compound	space group	case	theory	remark	result
HfMgB4	Immm	-	PBE	-	ρ 6.914 g/cm³; average nearest-neighbor distance ⟨d_NN⟩ 2.027 Å; a 3.119 Å; lattice parameter b 5.371 Å; c-axis length 7.055 Å; mean separation ⟨d⟩ between magnesium and its 12 closest neighbors 2.522 Å
(010) alpha-PbF₂ surface	-	7.7-Å-thick slab	revTPSS	doubtful: it includes the strain energy of another functional's geometry	surface energy σ 0.23 J/m²
Sr3SeTe2	P-6m2	neutral Sr vacancy (next to 3 Se and 3 Te), 24-atom cell, from the pure elements	PET-OMat-S+D3(BJ) (machine-learned potential)	-	formation enthalpy 5.71 eV
diamond-cubic Ge	-	neutral germanium self-interstitial, pure-element reservoirs, 32-atom supercell	PBEsol	-	formation enthalpy 3.26 eV